Simulation summary

At the HSE06 level, C at the S position (site 4 of 5) in zinc sulfide (ZnS) (Cm) (1 in 20) shows a theoretical widest gap near the Fermi level of 2.202 eV, a theoretical gap between filled and empty levels of 0.000 eV, a net spin moment of the cell of 2 μB and a largest spin moment on one atom of 0.650 μB. As measured, undoped ZnS (β (cubic)) has a band gap of 3.6 eV (direct). According to HISS, Ba9 Ga4 (I4/m) has a density of states within about 0.4 eV of the Fermi level of 0.987 states/eV per atom. At the HSE03+SOC level, a neutral native Sr interstitial in Al6 Pt1 Sr1 (P4/mmm) (32-atom cell) shows a density of states within about 0.4 eV of the Fermi level of 0.250 states/eV per atom. According to HISS, a neutral vacancy on the Cl sublattice in a sheet of Ca1 Cl1 O1 (24-atom cell) (remark: doubtful) has an ionization potential of 8.29 eV. At the PBEsol level, C4 Ga1 O4 Sc3 Y4 (Pm) shows a volume of 14.7 Å³/atom. According to PBEsol, In at the Ga position in Ga1 Sc1 Zn2 (P4/mmm) (1 in 8) has a density of states within about 0.4 eV of the Fermi level of 0.549 states/eV per atom. At the MACE-MPA-0 (machine-learned potential) level, Pd8Al (I4/mmm) shows an elastic constant C44 of 78.48 GPa, a Poisson's ratio (Hill average) of 0.363, a longitudinal speed of sound in a polycrystal of 4.471 km/s, a transverse speed of sound in a polycrystal of 2.071 km/s and an elastic Debye temperature of 280.3 K. According to r2SCAN+rVV10, Br6 Cs1 Pb1 Tl1 (11-20) (P312) (11.3 Å film) (remark: doubtful: it includes the strain energy of another functional's geometry) has a surface energy of 0.16 J/m2. According to PBEsol, Pd1 Ta3 (Pm-3n) has a density of states within about 0.4 eV of the Fermi level of 1.000 states/eV per atom. At the PBEsol level, Al1 Ga2 Ta1 (100) (I4/mmm) (3.8 Å film) shows a work function of 4.21 eV. At the HSE06 level, As2 P1 Sc4 Se1 (P4/mmm) shows a formation energy of -1.71 eV/atom. At the PBEsol level, Cd1 Mg2 Se5 Zn2 (Imm2) shows a bulk modulus of 55 GPa. According to EAM (force field), Mo3 Ta4 (100) (C2/m) (15.2 Å film) has a surface energy of 2.56 J/m2. At the r2SCAN level, the (11-20) surface of TiTa6Nb2 (P-3m1) (4.6 Å film) shows a theoretical band gap of 0.00 eV. According to PET-MAD-S 1.6 (machine-learned potential), Al3 Ti4 (0001) (P6_3/m) (4.5 Å film) has a surface energy of 1.80 J/m2. At the PBEsol level, Be1 Cs1 F3 (001) (P2_12_12_1) (19.4 Å film) shows a theoretical band gap of 6.50 eV.